Computed values

[r2SCAN+rVV10] Ta5Te2 in I4/mmm (remark: metallic, and in good metals electrons carry most of the heat): Pugh ratio (K/G) = 2.19, longitudinal wave velocity = 3.06 km s⁻¹, shear sound velocity = 1.63 km s⁻¹, average speed of sound = 1.82 km s⁻¹, Debye temperature TD = 196 K, theoretical minimum κL = 0.46 W m⁻¹ K⁻¹